First-principles data

DD-PBE0 on HSE06 geometries predicts that the Ge-O pair (Ge(Zr)–O(i)) in monoclinic zirconia (P2_1/c, No. 14) (charge +1, spin 1/2, about C1 symmetry, nucleus: Zr with 8 O at 2.05 to 2.84 Å, 2.84 Å from the atom with the most spin) has a ⁹¹Zr nuclear quadrupole coupling constant (NQCC) of -61.2 MHz and a Voronoi spin population of the atom of -0.004 electrons.
DD-PBE0 on HSE06 geometries gives the Al-Ga pair (Al(Hf)–Ga(Hf)) in ordered Hf0.5Zr0.5O2 (Pc, No. 7) (polar orthorhombic phase, Hf and Zr in alternate (001) planes, charge -1, spin 1/2, about C1 symmetry, nucleus: Zr with 7 O at 2.05 to 2.34 Å, 3.5 Å from the atom with the most spin) (remark: this charge is never the stable one) a ⁹¹Zr nuclear quadrupole coupling constant (NQCC) of -26.0 MHz and a Voronoi spin population of the atom of -0.001 electrons.
HSE predicts that the C-Zr pair (C(O)–Zr(Hf)) in hafnium oxide (Pca2_1, No. 29) (charge -1, spin 1/2, on the O site with 4 Hf at a mean 2.18 Å, about C1 symmetry, nucleus: Zr with 6 O at 2.05 to 2.29 Å and 1 C at 2.19 Å, part of the defect, 2.19 Å from the atom with the most spin) (remark: this charge is never the stable one; the electron may be partly the host's own) has a ⁹¹Zr nuclear quadrupole coupling constant (NQCC) of -19.5 MHz, a quadrupole asymmetry parameter of 0.59, a Voronoi spin population of the atom of 0.069 electrons, a net s-electron spin within the atom's projector augmented-wave sphere of 0.010 electrons, an integrated p spin density inside the atomic PAW sphere of 0.004 electrons and an integrated d spin density inside the atomic PAW sphere of 0.048 electrons.
DD-PBE0 on HSE06 geometries gives Hf on Al's site next to Zr on Al's site in wurtzite AlN (P63mc) (charge 0, spin 1, about Cs symmetry, nucleus: Zr with 5 N at 2.09 to 2.79 Å, part of the defect and with the most spin) (remark: not checked against measurements; the ground state is unsure) a ⁹¹Zr nuclear quadrupole coupling constant (NQCC) of -24.6 MHz.